DFT results

Compound  Space group  Functional  Result
Al4As4GaP  Cm  PET-OMAD-S (machine-learned potential)  shear modulus (Hill average) 36.97 GPa; Young's modulus (Hill average) 94.14 GPa; Poisson's ratio (Hill average) 0.273; Vickers hardness (empirical estimate) 5.583 GPa; longitudinal speed of sound in a polycrystal 5.598 km/s; transverse speed of sound in a polycrystal 3.128 km/s
intermetallic CaMg2Cu2  P-1  MACE-MPA-0 (machine-learned potential)  shear modulus (Hill average) 17.93 GPa; Young's modulus (Hill average) 46.57 GPa; Poisson's ratio (Hill average) 0.299; longitudinal speed of sound in a polycrystal 4.360 km/s; transverse speed of sound in a polycrystal 2.335 km/s; elastic Debye temperature 277.9 K
Al3PAsSb  C222  PBEsol  shear modulus (Hill average) 36.57 GPa; Young's modulus (Hill average) 93.25 GPa; Poisson's ratio (Hill average) 0.275; Vickers hardness (empirical estimate) 5.522 GPa
Al5As2PSb2  Cm  PET-MAD-S 1.6 (machine-learned potential)  shear modulus (Hill average) 35.54 GPa; Young's modulus (Hill average) 89.34 GPa; highest zone-centre vibration of the computed cell 407.0 cm⁻¹; energy of mixing from Al5PAs4 and Al5PSb4 in the Imm2 structure 22.27 meV/atom; Poisson's ratio (Hill average) 0.257; Vickers hardness (empirical estimate) 5.366 GPa
ordered CaAs0.25P1.75  Cm  MACE-MPA-0 (machine-learned potential)  shear modulus (Hill average) 27.05 GPa; Young's modulus (Hill average) 68.00 GPa; highest zone-centre vibration of the computed cell 304.9 cm⁻¹; Poisson's ratio (Hill average) 0.257; longitudinal speed of sound in a polycrystal 5.252 km/s; transverse speed of sound in a polycrystal 3.005 km/s
intermetallic Pt9CuZn2  P4/mmm  PET-OMAD-S (machine-learned potential)  shear modulus (Hill average) 72.12 GPa; Young's modulus (Hill average) 195.4 GPa; elastic constant C11 287.7 GPa; elastic constant C12 191.5 GPa; elastic constant C13 192.0 GPa; elastic constant C33 287.8 GPa
intermetallic PtCu2Ni4  P-1  EAM (force field)  shear modulus (Hill average) 74.60 GPa; Young's modulus (Hill average) 197.3 GPa; highest zone-centre vibration of the computed cell 285.4 cm⁻¹; energy of mixing from PtNi6 and PtCu6 in the R-3 structure 9.157 meV/atom; Poisson's ratio (Hill average) 0.322; longitudinal speed of sound in a polycrystal 4.938 km/s
Pt3PdNi2Si6  Pmm2  PET-OMat-S (machine-learned potential)  shear modulus (Hill average) 54.35 GPa; Young's modulus (Hill average) 146.8 GPa; Poisson's ratio (Hill average) 0.351; longitudinal speed of sound in a polycrystal 4.906 km/s; transverse speed of sound in a polycrystal 2.352 km/s; elastic Debye temperature 328.5 K
intermetallic TaNb4Fe  C2/m  PET-OMat-S (machine-learned potential)  shear modulus (Hill average) 37.16 GPa; Young's modulus (Hill average) 104.4 GPa; highest zone-centre vibration of the computed cell 234.1 cm⁻¹; energy of mixing from Ta5Fe and Nb5Fe in the C2/m structure 15.34 meV/atom; Poisson's ratio (Hill average) 0.405; longitudinal speed of sound in a polycrystal 4.860 km/s
intermetallic Nb2CrMn3Ru6  C2/m  SevenNet-l3i5 (machine-learned potential)  shear modulus (Hill average) 59.45 GPa; Young's modulus (Hill average) 161.9 GPa; highest zone-centre vibration of the computed cell 233.1 cm⁻¹; energy of mixing from NbMnRu2 and CrMnRu2 in the P4/mmm structure -2.167 meV/atom; Poisson's ratio (Hill average) 0.361; longitudinal speed of sound in a polycrystal 5.306 km/s
Ge5Mo3Si  C2  MACE-MPA-0 (machine-learned potential)  shear modulus (Hill average) 111.1 GPa; Young's modulus (Hill average) 278.0 GPa; highest zone-centre vibration of the computed cell 305.5 cm⁻¹; energy of mixing from MoSi2 and MoGe2 in the P6222 structure 18.68 meV/atom; Poisson's ratio (Hill average) 0.251; longitudinal speed of sound in a polycrystal 6.345 km/s
AgBHg2Se4  I-4  PBEsol  shear modulus (Hill average) 18.43 GPa; Young's modulus (Hill average) 50.41 GPa; elastic constant C11 80.39 GPa; elastic constant C12 55.11 GPa; elastic constant C13 55.48 GPa; elastic constant C33 78.35 GPa
PbSn4Se5 (lead tin selenide)  C2/m  MACE-MPA-0 (machine-learned potential)  shear modulus (Hill average) 20.05 GPa; Young's modulus (Hill average) 52.51 GPa; Poisson's ratio (Hill average) 0.310; longitudinal speed of sound in a polycrystal 3.383 km/s; transverse speed of sound in a polycrystal 1.777 km/s; elastic Debye temperature 194.4 K
intermetallic NbRhPtPd  I-4m2  PET-OMAD-S (machine-learned potential)  shear modulus (Hill average) 105.7 GPa; Young's modulus (Hill average) 276.6 GPa; elastic constant C11 328.4 GPa; elastic constant C12 192.5 GPa; elastic constant C13 192.3 GPa; elastic constant C33 362.9 GPa
Al4GaInN2P4  Cm  MACE-MPA-0 (machine-learned potential)  shear modulus (Hill average) 44.66 GPa; Young's modulus (Hill average) 116.6 GPa; highest zone-centre vibration of the computed cell 602.5 cm⁻¹; energy of mixing from InAl2NP2 and GaAl2NP2 in the Imm2 structure -1.496 meV/atom; Poisson's ratio (Hill average) 0.306; Vickers hardness (empirical estimate) 6.743 GPa
intermetallic FePd8Ni2  C2/m  EAM (force field)  shear modulus (Hill average) 52.27 GPa; Young's modulus (Hill average) 143.4 GPa; highest zone-centre vibration of the computed cell 217.5 cm⁻¹; Poisson's ratio (Hill average) 0.372; longitudinal speed of sound in a polycrystal 4.807 km/s; transverse speed of sound in a polycrystal 2.170 km/s
intermetallic YZr4Ru5  P4/mmm  MACE-MPA-0 (machine-learned potential)  shear modulus (Hill average) 74.37 GPa; Young's modulus (Hill average) 194.4 GPa; elastic constant C11 328.5 GPa; elastic constant C12 91.43 GPa; elastic constant C13 90.72 GPa; elastic constant C33 310.0 GPa
intermetallic Ta4FeRh  P4/mcc  SevenNet-0 (machine-learned potential)  shear modulus (Hill average) 37.67 GPa; Young's modulus (Hill average) 107.2 GPa; elastic constant C11 273.0 GPa; elastic constant C12 213.6 GPa; elastic constant C13 202.5 GPa; elastic constant C33 296.7 GPa
Ba2S3SeV  P21  PET-OMat-S (machine-learned potential)  shear modulus (Hill average) 11.59 GPa; Young's modulus (Hill average) 30.10 GPa; highest zone-centre vibration of the computed cell 433.5 cm⁻¹; energy of mixing from Ba2VS4 and Ba2VSe4 in the P21/m structure 11.13 meV/atom; Poisson's ratio (Hill average) 0.299; longitudinal speed of sound in a polycrystal 3.155 km/s
Cs2MgFeH6 (cesium magnesium iron hydride)  P-3m1  LDA  shear modulus (Hill average) 13.74 GPa; Young's modulus (Hill average) 34.87 GPa; elastic constant C11 39.58 GPa; elastic constant C12 18.97 GPa; elastic constant C13 0.70 GPa; elastic constant C33 119.0 GPa
Cd3Se4TeZn2  Cm  PBEsol  shear modulus (Hill average) 18.82 GPa; Young's modulus (Hill average) 50.51 GPa; highest zone-centre vibration of the computed cell 211.1 cm⁻¹; energy of mixing from Cd3Zn2Se5 and Cd3Zn2Te5 in the Cm structure 10.34 meV/atom; Poisson's ratio (Hill average) 0.342; longitudinal speed of sound in a polycrystal 3.716 km/s
Ge2Pd6Sb  P-62m  PET-OMat-S (machine-learned potential)  shear modulus (Hill average) 37.39 GPa; Young's modulus (Hill average) 102.9 GPa; elastic constant C11 208.6 GPa; elastic constant C12 134.7 GPa; elastic constant C13 125.2 GPa; elastic constant C33 130.4 GPa
intermetallic AgCu3  R-3m  PET-OMat-S (machine-learned potential)  shear modulus (Hill average) 34.20 GPa; Young's modulus (Hill average) 93.83 GPa; elastic constant C11 186.1 GPa; elastic constant C12 102.5 GPa; elastic constant C13 82.54 GPa; elastic constant C33 192.7 GPa
Fe7Co  I4/mmm  MACE-MPA-0 (machine-learned potential)  shear modulus (Hill average) 102.4 GPa; Young's modulus (Hill average) 264.9 GPa; elastic constant C11 369.1 GPa; elastic constant C12 103.2 GPa; elastic constant C13 167.1 GPa; elastic constant C33 303.9 GPa
Br2Cl2Cs2Pt  Pmm2  HSE06  shear modulus (Hill average) 5.32 GPa; Young's modulus (Hill average) 13.35 GPa; Poisson's ratio (Hill average) 0.254; longitudinal speed of sound in a polycrystal 2.011 km/s; transverse speed of sound in a polycrystal 1.154 km/s; elastic Debye temperature 110.6 K
intermetallic LaAg4Al2  I4/mmm  MACE-MPA-0 (machine-learned potential)  shear modulus (Hill average) 24.33 GPa; Young's modulus (Hill average) 66.21 GPa; elastic constant C11 106.0 GPa; elastic constant C12 79.71 GPa; elastic constant C13 44.20 GPa; elastic constant C33 165.6 GPa
As3Ga5InSb3  Cm  PET-OMat-S (machine-learned potential)  shear modulus (Hill average) 30.17 GPa; Young's modulus (Hill average) 74.90 GPa; Poisson's ratio (Hill average) 0.241; Vickers hardness (empirical estimate) 4.556 GPa
CaPd3Au2  R-3m  PET-OMat-S (machine-learned potential)  shear modulus (Hill average) 32.81 GPa; Young's modulus (Hill average) 89.53 GPa; elastic constant C11 151.5 GPa; elastic constant C12 90.90 GPa; elastic constant C13 82.60 GPa; elastic constant C33 176.0 GPa
Cd4S2SeTe  Amm2  PET-OMAD-S (machine-learned potential)  shear modulus (Hill average) 15.06 GPa; Young's modulus (Hill average) 41.21 GPa; highest zone-centre vibration of the computed cell 261.1 cm⁻¹; energy of mixing from Cd4SeTe3 and Cd4SeS3 in the Amm2 structure 19.59 meV/atom; Poisson's ratio (Hill average) 0.368; longitudinal speed of sound in a polycrystal 3.663 km/s
RhPdCuIn  F-43m  PET-OMat-S (machine-learned potential)  shear modulus (Hill average) 46.73 GPa; Young's modulus (Hill average) 127.0 GPa; elastic constant C11 176.8 GPa; elastic constant C12 137.5 GPa; elastic constant C44 82.39 GPa; Poisson's ratio (Hill average) 0.359
Nb4Co3IrPb4  P-43m  SevenNet-0 (machine-learned potential)  shear modulus (Hill average) 21.31 GPa; Young's modulus (Hill average) 60.80 GPa; highest zone-centre vibration of the computed cell 203.6 cm⁻¹; energy of mixing from NbIrPb and NbCoPb in the F-43m structure 16.47 meV/atom; Poisson's ratio (Hill average) 0.427; longitudinal speed of sound in a polycrystal 3.848 km/s
Ac4Ag4O4S3Se  I4mm  MACE-MPA-0 (machine-learned potential)  shear modulus (Hill average) 33.63 GPa; Young's modulus (Hill average) 87.39 GPa; elastic constant C11 137.3 GPa; elastic constant C12 47.53 GPa; elastic constant C13 49.37 GPa; elastic constant C33 95.04 GPa